TlGe$_{2}$IBr$_{4}$ (#140)
functional: HSE06
calculated least direct gap: 2.27 eV